DFT results

When a (110) slab in vacuum with 2 cation layers cleaved from bulk α-PbO2-type SnO2 (space group Pbcn) (indexed on a 4.7 × 5.7 × 5.2 Å cell, bare) is calculated with r²SCAN+rVV10 (remark: not checked against measurements), the surface stress component parallel to the 5.23 Å lattice vector (positive = tensile) is -2.31 N/m, the surface stress component perpendicular to the 5.23 Å axis (positive in tension) is -1.23 N/m and the magnitude of the shear component of the surface stress along the 5.23 Å axis is 0.00 N/m.